Calculated properties

According to r2SCAN+rVV10, a surface Si atom (bonded to 4 O, and to N of the adsorbate; 1.0 Å below the adsorbate-free surface's top heavy atom) beside intact adsorbed HfCp(NMe2)3 on dehydrated amorphous SiO2 with strained, exposed Si sites and 1.4 free OH/nm² (adsorbed at an areal density of 0.69/nm²) (remark: one small patch, and a learned potential made the glass; the surface is metastable, as it has a lower form; partly dissociated, with a bond stretched by over 18%) has a min. Si-O bond distance of 1.67 angstrom, a max. Si-O bond distance of 1.82 angstrom and a Si–N(ads) bond length of 1.84 angstrom.